Simulation summary

Na3Tl3FeBr8 [C2/m] by r2SCAN+U+rVV10 shifted to the HSE06 gap → n(0) 1.92, high-frequency dielectric constant ε∞ 3.67, real part of the complex refractive index at 589 nm 1.98, Δn (long-wavelength limit) 0.099, birefringence value (Δn) at λ = 589 nm 0.115, νd 22
K2GeBr2Cl2 [I4/mmm] by HSE06 → calculated min. direct gap 1.93 eV, calculated band gap including spin-orbit coupling 1.87 eV
La3Bi2S [P-3m1] by r2SCAN+rVV10 → elastic stiffness constant C11 104 GPa, elastic stiffness constant C12 33.3 GPa, elastic stiffness constant C13 47.4 GPa, elastic stiffness constant C33 88.6 GPa, elastic stiffness constant C44 52.2 GPa, elastic stiffness constant C14 19.8 GPa
W2CrMn5B2 [P4/mbm] by r²SCAN → net magnetization 0.00 Bohr magnetons per atom